[transition-state theory on r2SCAN+rVV10] a-GeSe, reaction Ge-Ge + NH3 → Ge-NH2 + H-Ge of one molecule with one Ge-Ge bond, at one typical 2.6 Å bond, attacked Ge bonded to 3 Se and 1 Ge, leaving Ge bonded to 2 Se and 1 Ge at 94° and 103° to the bond (remark: not checked against measurements; a learned potential made the glass; other bonds change too; includes the molecule's move from another atom, where it may react more easily; the attacked bond doesn't fully break; no tunnelling or back reaction): log10 of the pre-exponential factor in s⁻¹ at 25 °C, including the zero-point contribution = 15.9, log10 of the reaction rate constant k in s⁻¹ at 400 °C, starting from the molecular precursor state beside the bond = 0.0, log10 of the pre-exponential factor in s⁻¹ at 400 °C, including the zero-point contribution = 14.3, log10 of the reaction rate constant k in s⁻¹ at 900 °C, starting from the molecular precursor state beside the bond = 5.7, log10 of the pre-exponential factor in s⁻¹ at 900 °C, including the zero-point contribution = 13.9
[transition-state theory on r2SCAN+rVV10] a-LaAlO3, reaction La-O + CH3OH → La-OCH3 + H-O of one molecule with one La-O bond, for a single typical 2.64 Å bond, target La 7-fold coordinated by O, leaving O attached to 2 Al and 1 La at 92° and 113° to the bond (remark: not checked against measurements; a learned potential made the glass; other bonds change too; rough, as the saddle's unstable mode wasn't resolved; the attacked bond doesn't fully break; no tunnelling or back reaction): log10 of the pre-exponential factor in s⁻¹ at 25 °C, including the zero-point contribution = 13.0, log10 of the pre-exponential factor in s⁻¹ at 400 °C, including the zero-point contribution = 12.8, log10 of the pre-exponential factor in s⁻¹ at 900 °C, including the zero-point contribution = 12.8
[transition-state theory on r2SCAN+rVV10] a-As2Se3, reaction As-Se + NH3 → As-NH2 + H-Se of one molecule with one As-Se bond, scission of a representative 2.42 Å bond, with 3 Se around the attacked arsenic and 2 As subtending 100° at the leaving selenium (remark: not checked against measurements; a learned potential made the glass; no tunnelling or back reaction): log10 of the pre-exponential factor in s⁻¹ at 900 °C, including the zero-point contribution = 12.8